Compound & Case & Functional & Remark & Result \\
\hline
one NH3 molecule on free-standing monolayer h-BN with a triangular nine-atom hole (six B and three N) whose 9 rim atoms each carry one H & - & RPBE-D3(0) on r2SCAN+rVV10 geometries & r2SCAN+rVV10 missed its lab check on the few such cases measured & E_ads (physisorption, negative = bound) -0.420 eV \\
AlMe2Cl adsorbed on bare tetragonal SrTiO3(001), SrO-ended & 0.83 intact molecules per nm² & rev-vdW-DF2//r2SCAN+rVV10 & not checked against measurements; the real surface's reconstruction is left out & adsorption energy relative to ½ [AlMe2Cl]2 -2.63 eV \\
AlN(0001) 2×2 (N adatoms, H-covered) & reaction AlCH3(g) → AlCH3* (adsorption of a growth species), 1.00 nm² surface cell & HSE06-D3(BJ)//r2SCAN+rVV10 & not checked against measurements; a bond of the slab itself opens & E_ad (< 0 for a bound adsorbate) -2.67 eV \\
AlCl₃ on freestanding 1L-MoS₂ & 0.72 intact molecules per nm² & RPBE-D3//r2SCAN+rVV10 & not checked against measurements & adsorption energy using one-half the total energy of free Al₂Cl₆ as the zero -0.24 eV \\
bare Si(001)-2×1 surface & reaction GaCH3(g) → GaCH3* (adsorption of a growth species), 2.36 nm² surface cell & rev-vdW-DF2//r2SCAN+rVV10 & not checked against measurements & E_ad (< 0 for a bound adsorbate) -2.14 eV \\
one NH₃ molecule on free-standing nanoporous graphene (one C6 ring removed, 6 pore-edge C atoms replaced by N) & - & rev-vdW-DF2 on r2SCAN+rVV10 geometries & r2SCAN+rVV10 missed its lab check on the few such cases measured & E_ads (physisorption, negative = bound) -0.370 eV \\
AlCl3 adsorbed on α-quartz SiO2(10-10) with 7.6 vicinal silanols per nm² & 0.76 intact molecules per nm² & r2SCAN+rVV10 & this method missed its lab check & adsorption energy using one-half the total energy of free Al₂Cl₆ as the zero -1.07 eV \\
Cl/Mo(110) & lowest-energy site at a coverage of 1.8 Cl/nm² & r2SCAN+rVV10 on rescaled rev-vdW-DF2 geometries & the same calculation in rev-vdW-DF2 missed its lab check on pure metals & adsorption energy (Cl taken from gaseous HCl minus ½ H2, negative if exothermic) -2.25 eV \\
AlMe3 adsorbed on Si0.5Ge0.5(100)-(2×1), with one Cl on each dimer atom & 0.82 intact molecules per nm² & HSE06-D3//r2SCAN+rVV10 & not checked against measurements; one random arrangement of the alloy; at best metastable, as a reacted form is lower in r2SCAN+rVV10 & E(adsorbate/surface) − E(surface) − ½E(Al2Me6) 0.05 eV \\
AlMe3 adsorbed on bare Pd(111) & 0.95 intact molecules per nm² & rev-vdW-DF2 & the same calculation in r2SCAN+rVV10 missed its lab check; partly dissociated, with a bond stretched by over 18% & E(adsorbate/surface) − E(surface) − ½E(Al2Me6) -1.58 eV \\
AlMe3 adsorbed on bare In₀.₅Ga₀.₅As(110) & 0.69 intact molecules per nm² & rev-vdW-DF2//r2SCAN+rVV10 & the same calculation in r2SCAN+rVV10 missed its lab check; the alloy is an ordered stand-in & E(adsorbate/surface) − E(surface) − ½E(Al2Me6) -0.53 eV \\
H* on Al-terminated Al₃Ta(110) & lowest-energy site at a coverage of 1.4 H/nm² & RPBE on rescaled rev-vdW-DF2 geometries & the same calculation in rev-vdW-DF2 missed its lab check on pure metals & adsorption energy per H atom with respect to H₂ gas (negative when exothermic) 0.15 eV \\
C* on Co/Si-terminated CoSi₂(110) & lowest-energy site at a coverage of 1.2 C/nm² & BEEF-vdW on rescaled rev-vdW-DF2 geometries & the same calculation in rev-vdW-DF2 missed its lab check on pure metals & adsorption energy of carbon with respect to gaseous CH₄ less 2 H₂ (negative values are exothermic) 2.42 eV \\
atomic C on the W(110) surface & 1.8 C atoms/nm², most stable site & RPBE on rescaled rev-vdW-DF2 geometries & the same calculation in rev-vdW-DF2 missed its lab check on pure metals & adsorption energy of carbon with respect to gaseous CH₄ less 2 H₂ (negative values are exothermic) 1.15 eV \\
one H2O molecule on free-standing monolayer 1H-WSe2 with two Se vacancies, one in each face and as close as they can be & - & rev-vdW-DF2 on r2SCAN+rVV10 geometries & r2SCAN+rVV10 missed its lab check on the few such cases measured; the molecule can also react with the sheet & E_ads (physisorption, negative = bound) -0.249 eV \\
Cl/Ru(0001) & lowest-energy site at a coverage of 1.7 Cl/nm² & RPBE on rescaled rev-vdW-DF2 geometries & the same calculation in rev-vdW-DF2 missed its lab check on pure metals & adsorption energy (Cl taken from gaseous HCl minus ½ H2, negative if exothermic) -1.15 eV \\
AlMe2Cl adsorbed on hydroxylated α-Al2O3(0001), with 15.3 bridging OH per nm² & 0.73 intact molecules per nm² & HSE06-D3//r2SCAN+rVV10 & not checked against measurements & adsorption energy relative to ½ [AlMe2Cl]2 -1.42 eV \\
N/Cu(111) & lowest-energy site at a coverage of 2.0 N/nm² & r2SCAN+rVV10 on rescaled rev-vdW-DF2 geometries & the same calculation in rev-vdW-DF2 missed its lab check on pure metals & ΔE_N = E(N*) + (3/2) E(H₂, gas) − E(*) − E(NH₃, gas) 2.28 eV \\
AlCl3 adsorbed on β-Si3N4(0001) with 6.0 NH2 and 6.0 NH per nm² & coverage 0.67 per nm², intact & ωB97M-V//r2SCAN+rVV10 & not checked against measurements & adsorption energy using one-half the total energy of free Al₂Cl₆ as the zero -1.69 eV \\
AlMe3 adsorbed on GaN(0001), with three F for every four top Ga atoms & coverage 0.95 per nm², intact & HSE06-D3//r2SCAN+rVV10 & not checked against measurements; the slab has an unscreened polarization field; at best metastable, as a reacted form is lower in r2SCAN+rVV10; a bond of the surface opens & E(adsorbate/surface) − E(surface) − ½E(Al2Me6) -3.14 eV \\
AlMe3 adsorbed on bare WC(0001), ending in W & 1.14 intact molecules per nm² & vdW-DF2 & the same calculation in r2SCAN+rVV10 missed its lab check; at best metastable, as a reacted form is lower in r2SCAN+rVV10 & E(adsorbate/surface) − E(surface) − ½E(Al2Me6) -0.80 eV \\
C/Ta(110) & lowest-energy site at a coverage of 1.6 C/nm² & RPBE on rescaled rev-vdW-DF2 geometries & the same calculation in rev-vdW-DF2 missed its lab check on pure metals & adsorption energy of carbon with respect to gaseous CH₄ less 2 H₂ (negative values are exothermic) 0.30 eV \\
AlMe2Cl adsorbed on bare NiSi(010), in the setting Pnma, whose b is the shortest axis & 0.89 intact molecules per nm² & vdW-DF2 & not checked against measurements; the thin slab distorts; the surface is metastable, as it has a lower form; at best metastable, as a reacted form is lower in r2SCAN+rVV10 & adsorption energy relative to ½ [AlMe2Cl]2 -0.11 eV \\
single Ne atom on a pristine freestanding h-BN monolayer & - & RPBE-D3(0) on r2SCAN+rVV10 geometries & r2SCAN+rVV10 missed its lab check on the few such cases measured & E_ads (physisorption, negative = bound) -0.034 eV \\
one Xe atom on free-standing monolayer h-BN with a triangular nine-atom hole (six B and three N) whose 9 rim atoms each carry one H & - & rev-vdW-DF2 on r2SCAN+rVV10 geometries & r2SCAN+rVV10 missed its lab check on the few such cases measured & E_ads (physisorption, negative = bound) -0.189 eV \\
O* on Si-terminated TaSi₂(101̄2) & lowest-energy site at a coverage of 1.0 O/nm² & r2SCAN+rVV10 on rescaled rev-vdW-DF2 geometries & the same calculation in rev-vdW-DF2 missed its lab check on pure metals & adsorption energy of O relative to H₂O(g) − H₂(g) (negative = exothermic) -1.59 eV \\
AlMe2Cl adsorbed on bare monoclinic HfO2(-111) & coverage 0.76 per nm², intact & r2SCAN+rVV10 & not checked against measurements & adsorption energy relative to ½ [AlMe2Cl]2 -2.22 eV \\
AlCl₃ on the clean wurtzite ZnO(101̄0) surface & 0.75 intact molecules per nm² & HSE06-D3//r2SCAN+rVV10 & not checked against measurements & adsorption energy using one-half the total energy of free Al₂Cl₆ as the zero -3.18 eV \\
AlMe2Cl on clean InP(110) & 0.68 intact molecules per nm² & HSE06-D3//r2SCAN+rVV10 & the same calculation in r2SCAN+rVV10 missed its lab check & adsorption energy relative to ½ [AlMe2Cl]2 -1.34 eV \\
atomic Cl on the Si-terminated tetragonal WSi2(112) surface & lowest-energy site at a coverage of 1.2 Cl/nm² & BEEF-vdW on rescaled rev-vdW-DF2 geometries & the same calculation in rev-vdW-DF2 missed its lab check on pure metals & adsorption energy (Cl taken from gaseous HCl minus ½ H2, negative if exothermic) -1.55 eV \\
C* on Si-terminated NiSi₂(111) & lowest-energy site at a coverage of 2.0 C/nm² & rev-vdW-DF2 & this method missed its lab check on pure metals & adsorption energy of carbon with respect to gaseous CH₄ less 2 H₂ (negative values are exothermic) 3.32 eV \\
atomic B on the Ru/Si-terminated CsCl-type RuSi(110) surface & lowest-energy site at a coverage of 1.4 B/nm² & r2SCAN+rVV10 on rescaled rev-vdW-DF2 geometries & the same calculation in rev-vdW-DF2 missed its lab check on pure metals & ΔE_B = E(B*) + (3/2) E(H₂, gas) − E(*) − E(BH₃, gas) 0.06 eV \\